DFT results

When a Ga atom (bonded to 5 O; 3.98 Å from the defect) at interstitial H (charge -1; as H on metal; nearest metals In at 1.8 Å, In at 2.9 Å, Zn at 3.3 Å, In at 3.4 Å and Zn at 3.5 Å) in low-density amorphous structure of InGaZnO4 at 5.24 grams per cubic centimetre is calculated with DFT-r2SCAN (remark: not checked against measurements; a learned potential made the glass; usually not the lowest form at this charge; without the cell's charged background, about 0.2 eV higher per unit of positive charge; with the core hole its sign may differ), the initial-state contribution to the Ga 1s binding energy shift from the average over Ga atoms in the defect-free film is -0.30 eV and the Ga 1s binding energy shift in the initial-state approximation, relative to the same atom without the defect is -0.01 eV.